At the LDA level, NbTi3O8 [Cmmm] shows a mean density of states in a window of roughly ±0.4 eV centred on EF of 0.495 states/eV per atom.
At the HSE06@PBE level, a sheet of monoclinic WMoSe4 [C2/m, #12] (1-layer) shows an ionization potential of 5.34 eV.
At the r2SCAN level, tetragonal Sc3InN4(100) [I4/mmm, #139] (4.5 Å slab) shows an electron affinity of 2.39 eV.
At the PET-OMat-S (machine-learned potential) level, Ge substituting for C (site 1 of 2) in graphite (C) [P63/mmc] (1 in 36) (remark: doubtful: it includes the strain energy of another functional's geometry) shows a substitutional energy of 5.99 eV.
According to r2SCAN, the (100) surface of Ni2GaAs [Pmn21] (10.4 Å film) has an E_vac − EF of 4.75 eV.
According to LDA, a vanadium atom occupying a molybdenum lattice site (next to 6 Se) in trigonal Mo2SSe3 [P3m1, #156] (1 out of 8) has a calculated width of the largest electronic gap close to EF of 0.493 eV and a calculated E_LUMO − E_HOMO of 0.000 eV.
According to WC, the (110) surface of tetrataenite (NiFe) (8.7 Å slab) has a mean density of states in a window of roughly ±0.2 eV centred on EF of 0.878 states/eV per atom, a spin polarization near the Fermi level of -54.23 % and a maximum atom-resolved spin moment of 2.899 μB.
At the PBE+D3 level, triclinic CdHg3Zn2Te6 [P1, #1] (remark: doubtful: it includes the strain energy of another functional's geometry) shows a ΔH_mix relative to Cd2ZnTe3 (Cc) and Hg2ZnTe3 (Cc) of 1.366 meV per atom.
At the PBEsol level, B1 NbC shows a mean density of states in a window of roughly ±0.4 eV centred on EF of 0.361 states/eV per atom.
At the PBE level, trigonal MgCdS2 [P3m1, #156] shows a lattice constant a of 4.122 Å, a cell length c of 6.674 Å, a density ρ of 3.396 g/cm3, a ⟨dNN⟩ of 2.494 Å and an average distance between S and its 4 nearest neighbours of 2.518 Å.
At the HSE06 level, the point defect P_S in a sheet of InS (x_P = 12.5%) shows a calculated width of the largest electronic gap close to EF of 1.113 eV, a calculated E_LUMO − E_HOMO of 0.799 eV, a net spin magnetisation per cell of 1 μB and a maximum atom-resolved spin moment of 0.277 μB.
According to r2SCAN, rhombohedral Ga4AlN3P2(11-20) [R3m, #160] (3.4 Å slab) has an ionization potential of 5.95 eV.
At the RPBE level, Cu3In2AlO6 [C2/m] (remark: doubtful) shows a direction-averaged hole mass mh (harmonic mean) of 3.986 m_e.
At the revPBE level, rhombohedral AlCu(10-10) [R-3m, #166] (4.8 Å slab) (remark: doubtful: it includes the strain energy of another functional's geometry) shows a specific surface energy of 1.16 J/m².
At the PET-OMat-S+D3(BJ) (machine-learned potential) level, the neutral point defect Sn_Se in a sheet of Sn2SeS3 (36-atom cell, chemical potentials of the pure elements) shows a formation energy E_f of 1.34 eV.
At the PBE level, the point defect W_Nb in rhombohedral LiNbO3 [R3c, #161] (1 out of 8) shows a lattice constant a of 5.188 Å, a cell length c of 13.93 Å, an average of the 3 shortest interatomic distances from the doping site of 1.921 Å and a relative change in volume per atom of -0.448 %.
At the HSEsol level, zinc blende AlAs(110) [F-43m, #216] (6.1 Å slab) shows a calculated band-gap energy of 0.90 eV. In experiments on bulk AlAs (F-43m), the band gap is 2.2 eV (0 K).
At the r2SCAN level, cubic Au4Al5Ga3 [P-43m, #215] shows an atomic volume of 18.2 A^3/atom.
At the HSE06@PBE level, w-BN(10-10) [P63mc, #186] (19.9 Å slab) shows a calculated band-gap energy of 5.27 eV. In the lab, bulk BN (h-BN, P63/mmc) shows a band gap of 6.1 eV.
At the r2SCAN level, the point defect O_N (next to 4 Ta and 2 W) in orthorhombic TaWN2 [Pmm2, #25] (x_O = 6.25%) shows a mean density of states in a window of roughly ±0.4 eV centred on EF of 0.368 states/eV per atom.
According to PBEsol, Ti2TaMoSi4 [Pmm2] has a mean density of states in a window of roughly ±0.4 eV centred on EF of 0.497 states/eV per atom.
According to HSE06, the (010) surface of TiO2-II [Pbcn] (11.2 Å film) has an electron affinity of 3.96 eV. In the lab, TiO2 (rutile, P42/mnm) shows an electron affinity of 4 eV (single crystal, vacuum-reduced n-type, derived using Au work function 4.9 eV, Au Schottky barrier height).
At the LDA level, orthorhombic TiGeSi(010) [Imm2, #44] (5.2 Å slab) shows an E_vac − EF of 4.47 eV.
According to PBE, the (100) surface of Sr2HfSnO6 [I4/m] (11.4 Å film) has an electron affinity of 3.49 eV.